Calculated properties

| Formula | Symmetry | Case | Functional | Mean atomic volume [Å³ per atom] |
|---|---|---|---|---|
| Al₃GaBP₅ | R3m, #160 | -0.5% biaxial strain in the (10-10) plane | PET-MAD-S 1.6 (machine-learned potential) | 18.6 |
| ZrAl₂ (zirconium dialuminide) | I4₁/amd, #141 | - | r2SCAN | 17.9 |
| InLiLaCa | P4̄3m, #215 | - | PET-MAD-S 1.6 (machine-learned potential) | 29.0 |
| AlTi₅ | Cmmm, #65 | - | EAM (force field) | 17.3 |
| FePt6Au | I4/mmm | - | PBEsol | 14.9 |
| YLa₆Se₈ | Fm3̄m, #225 | - | MS-PBEl | 29.8 |
| Al₂PtFe | P4/mmm, #123 | - | LDA | 12.5 |
| CaPdGa | P21/c | - | PET-OMat-S (machine-learned potential) | 21.3 |